Calculations on interstitial Mg in zinc-blende GeSi (F-43m) (with the pure elements as reservoirs) with rev-vdW-DF2 with HSE06 band edges (remark: a lower state may be missing; not checked against measurements) yield a formation energy with Fermi level in mid gap of 2.12 eV and a most stable charge with Fermi level in mid gap of 2 e.

With RPBE//rev-vdW-DF2, we obtain for CH3NCH2* on Al-terminated Al3Ta(110) (remark: the same calculation in rev-vdW-DF2 missed its lab check on binding energies) a harmonic free energy of adsorption at 10 Pa (200 °C) of 0.70 eV, a harmonic free energy of adsorption at 10 Pa (300 °C) of 0.98 eV and a harmonic free energy of adsorption at 10 Pa (400 °C) of 1.25 eV.

Calculations on anatase TiO2 with 1 Ga for Ti and 1 interstitial H in 16 formula units (lowest arrangement found, stress-free, space group P1, the ideal anatase cell's axes a ≤ b) with LDA (remark: the same calculation in PBEsol on the r2SCAN+rVV10 structure missed its lab check) yield an optical permittivity along a of 6.68, an optical permittivity along b of 6.56 and an optical permittivity along c of 6.03.

With r2SCAN+rVV10//rev-vdW-DF2, we obtain for CH2NH adsorbed on Al-terminated RuAl(100) (remark: the same calculation in rev-vdW-DF2 missed its lab check on binding energies) a harmonic free energy of adsorption at 10 Pa (200 °C) of -0.38 eV, a harmonic free energy of adsorption at 10 Pa (300 °C) of -0.11 eV and a harmonic free energy of adsorption at 10 Pa (400 °C) of 0.16 eV.

Calculations on the etch step (*Si)2(*SiH)CH + HCl(g) → (*Si)(*SiH)CH2 + *SiCl (HCl breaking the C-Si back bond; C in place of the reacting Si atom) on Si(100)(2×1) with two H atoms per dimer (one on each Si) (lateral cell size: 1.18 nm²) with HSE06-D3(BJ)//r2SCAN+rVV10 with a ωB97M-V cluster correction (remark: r2SCAN+rVV10 missed its lab check on barriers) yield an activation barrier (from the adsorbed state) of 1.44 eV, a transition-state energy (relative to the separated reactants) of 1.20 eV, a reverse barrier of 1.59 eV and an overall barrier (largest rise from any state to a later one) of 1.44 eV.

With scalar-relativistic MP2, we obtain for the Zr + Xe system (two neutral atoms in free space) (lowest electronic state found, head-on collision, vs. center-of-mass energy) (remark: not checked against measurements) a distance of closest approach (at 1 eV) of 2.555 Å, a distance of closest approach (at 3 eV) of 2.257 Å, a distance of closest approach (at 10 eV) of 1.922 Å, a distance of closest approach (at 30 eV) of 1.615 Å, a distance of closest approach (at 100 eV) of 1.277 Å and a distance of closest approach (at 300 eV) of 0.978 Å.

With HSE06, we obtain for H_P in single-layer phosphorene without substrate (remark: such values missed their lab check) a transition level above valence band (0/-1) of 1.87 eV, a transition level below conduction band (0/-1) of -0.28 eV and a transition level relative to the vacuum level (0/-1) of -3.59 eV.

With r2SCAN, we obtain for a Ga atom (bonded to 4 O; 3.96 Å from the defect) at an O vacancy (charge 0; the missing O was bonded to 1 In, 1 Ga and 1 Zn; nearest metals Ga at 1.6 Å, Zn at 1.8 Å, In at 2.0 Å, Zn at 3.4 Å and Ga at 3.5 Å) in amorphous In-Ga-Zn oxide (In:Ga:Zn = 1:2:1) (remark: such values missed their lab check; a learned potential made the glass) a quadrupole coupling C_Q of ⁷¹Ga of -11.1 MHz and a field-gradient asymmetry η of 0.16.